At the optB88-vdW//rev-vdW-DF2 level, the reaction COH* → OH* + C* on N-terminated ε-TaN(10-11) (remark: the same calculation in rev-vdW-DF2 missed its lab check) shows an intrinsic activation energy of the surface step, from the adsorbed reactant of 0.67 eV.
At the rev-vdW-DF2 level, the fragmentation of adsorbed CHNH2 into NH2 and CH adspecies on Si-terminated t-MoSi2(112) (remark: this method missed its lab check; the surface itself rearranges) shows an intrinsic activation energy of the surface step, from the adsorbed reactant of 0.66 eV.
At the optB88-vdW//rev-vdW-DF2 level, the splitting of adsorbed O2 into 2 oxygen adatoms on the (111) surface of iridium precovered with 1.9 ethylcyclopentadienyl ligands per square nanometer (supercell area of 1.61 nm²) (remark: the same calculation in rev-vdW-DF2 missed its lab check on clean surfaces' barriers) shows an intrinsic activation energy of the surface step, from the adsorbed reactant of 0.08 eV and a reverse activation energy relative to the separately adsorbed products of 2.40 eV.
According to rev-vdW-DF2, AlH(N(CH3)3)* → AlH* + N(CH3)3* on the Al-terminated Al3Ti(110) surface (remark: this method missed its lab check) has an intrinsic activation energy of the surface step, from the adsorbed reactant of 0.52 eV.
According to optB88-vdW//rev-vdW-DF2, the reaction SiBr2CH3* → SiBrCH3* + Br* on Si-terminated Mo3Si(110) (remark: the same calculation in rev-vdW-DF2 missed its lab check) has an intrinsic activation energy of the surface step, from the adsorbed reactant of 0.21 eV.
According to RPBE//rev-vdW-DF2, N2H4(ads) → NH2NH(ads) + H(ads) on Rh(111) at a Cl precoverage of 6.0 nm⁻² (supercell area of 1.01 nm²) has an intrinsic activation energy of the surface step, from the adsorbed reactant of 1.25 eV, a reverse activation energy relative to the separately adsorbed products of 0.91 eV and a ΔEa,app (covered − clean), with gas-phase reference states of 0.25 eV.
According to RPBE//rev-vdW-DF2, the reaction Ru(C6H6)(chd)* → Ru(cyclo[CH2CHCHCHCHCH])(C6H6)* + H* on Ru(0001) precovered with 1.3 chd per nm² (1.59 nm² cell, chd: 1,3-cyclohexadiene) (remark: the search may have missed a lower arrangement of the layer; the reactant is unbound in this method, so this means little) has an intrinsic activation energy of the surface step, from the adsorbed reactant of 0.52 eV.
At the optB88-vdW//rev-vdW-DF2 level, the reaction Mo(N(CH3)2)2* → Mo(N(CH3)2)* + N(CH3)2* on Mo(110) (remark: the same calculation in rev-vdW-DF2 missed its lab check) shows an intrinsic activation energy of the surface step, from the adsorbed reactant of 0.99 eV.
According to rev-vdW-DF2, AlHI2* → AlHI* + I* on the Al-terminated Al3Ta(110) surface (remark: this method missed its lab check) has an intrinsic activation energy of the surface step, from the adsorbed reactant of 0.51 eV and an Ea,app (from the gas-phase reactant) of -2.03 eV.
At the r2SCAN+rVV10//rev-vdW-DF2 level, the reaction Ni(Me-amd)2* → Ni(CH3NC(CH2)NCH3)(Me-amd)* + H* on Si-terminated NiSi2(111) (Me-amd: N,N'-dimethylacetamidinate) (remark: the same calculation in rev-vdW-DF2 missed its lab check) shows an intrinsic activation energy of the surface step, from the adsorbed reactant of 0.94 eV and an Ea,app (from the gas-phase reactant) of -3.35 eV.
According to RPBE//rev-vdW-DF2, the reaction PO* → O* + P* on Al-terminated RuAl(100) has an intrinsic activation energy of the surface step, from the adsorbed reactant of 0.45 eV.
According to optB88-vdW//rev-vdW-DF2, the reaction Ni(dmap)* → Ni(CH3N(CH3)CH2C(CH3)O)* + H* on Ni/Si-terminated NiSi(111) (dmap: 1-dimethylamino-2-propoxide) (remark: the same calculation in rev-vdW-DF2 missed its lab check; the barrier may be too low, as DFT didn't follow the whole path) has an intrinsic activation energy of the surface step, from the adsorbed reactant of 1.85 eV.
According to r2SCAN+rVV10//rev-vdW-DF2, the reaction cyclo[C(CH2CH3)CH2CH2CHCH]* → EtCpH* + H* on Ru/Si-terminated CsCl-type RuSi(110) (EtCpH: 1-ethylcyclopentadiene) (remark: the same calculation in rev-vdW-DF2 missed its lab check) has an intrinsic activation energy of the surface step, from the adsorbed reactant of 0.77 eV.
According to rev-vdW-DF2, CH3CH(O)CH2NCH* dissociation to CH3CH(O)CH2NC* + H* on Ni-terminated δ-Ni2Si(100) (cell axes ordered b < a < c) (remark: this method missed its lab check) has an intrinsic activation energy of the surface step, from the adsorbed reactant of 0.95 eV.
According to RPBE//rev-vdW-DF2, the reaction CCCCC* → CCCC* + C* on Si-terminated NbSi2(10-12) (remark: the surface itself rearranges) has an intrinsic activation energy of the surface step, from the adsorbed reactant of 1.44 eV.
According to optB88-vdW//rev-vdW-DF2, the reaction CCCCC* → CCCC* + C* on Co/Si-terminated CoSi(100) (remark: the same calculation in rev-vdW-DF2 missed its lab check; the saddle has no imaginary mode on a rigid slab; the barrier may be too low, as DFT didn't follow the whole path) has an intrinsic activation energy of the surface step, from the adsorbed reactant of 1.54 eV.
At the RPBE//rev-vdW-DF2 level, the reaction Sc(N(CH3)2)2* → Sc(N(CH3)2)* + N(CH3)2* on Al/Sc-terminated Al3Sc(111) shows an intrinsic activation energy of the surface step, from the adsorbed reactant of 0.95 eV.
At the r2SCAN+rVV10//rev-vdW-DF2 level, splitting of chemisorbed Si3H8 into adsorbed SiH3SiHSiH3 and a hydrogen adatom on Si-terminated C54-type TiSi2(111) (remark: the same calculation in rev-vdW-DF2 missed its lab check; it probably has a faster way to split) shows an intrinsic activation energy of the surface step, from the adsorbed reactant of 0.06 eV and an Ea,app (from the gas-phase reactant) of -0.76 eV.
At the r2SCAN+rVV10//rev-vdW-DF2 level, cleavage of acac* into CH3C(O)CHC(CH2)O* and H* on Al/Ir-terminated IrAl(110) (acac: acetylacetonate) (remark: the same calculation in rev-vdW-DF2 missed its lab check) shows an intrinsic activation energy of the surface step, from the adsorbed reactant of 0.56 eV.
According to optB88-vdW//rev-vdW-DF2, the reaction OSiO* → SiO* + O* on Si-terminated MnP-type RhSi(011) (axes b < a < c) (remark: the same calculation in rev-vdW-DF2 missed its lab check) has an intrinsic activation energy of the surface step, from the adsorbed reactant of 1.20 eV.
According to RPBE//rev-vdW-DF2, the reaction Al(C2H5)3* → Al(C2H5)2* + C2H5* on Al/Ni-terminated NiAl(110) precovered with 6.4 CO per nm² (supercell area of 0.94 nm²) (remark: the saddle has no imaginary mode on a rigid slab; the reactant is unbound in this method, so this means little) has an intrinsic activation energy of the surface step, from the adsorbed reactant of 1.24 eV.
At the r2SCAN+rVV10//rev-vdW-DF2 level, the surface reaction BBB* → B2* + B* on the Si-terminated IrSi(011) surface (axes b < a < c) (remark: the same calculation in rev-vdW-DF2 missed its lab check; the saddle has no imaginary mode on a rigid slab) shows an intrinsic activation energy of the surface step, from the adsorbed reactant of 0.63 eV.
At the RPBE//rev-vdW-DF2 level, the reaction Zn(iPr-amd)(C2H5)* → Zn(C2H5)* + iPr-amd* on Co(0001) (iPr-amd: N,N'-diisopropylacetamidinate) (remark: the reactant is unbound in this method, so this means little) shows an intrinsic activation energy of the surface step, from the adsorbed reactant of 0.43 eV.
At the optB88-vdW//rev-vdW-DF2 level, HN(CH3)2(ads) → N(CH3)2(ads) + H(ads) on RhAl(110) with mixed Al/Rh termination (remark: the same calculation in rev-vdW-DF2 missed its lab check) shows an intrinsic activation energy of the surface step, from the adsorbed reactant of 1.01 eV and an Ea,app (from the gas-phase reactant) of -0.16 eV.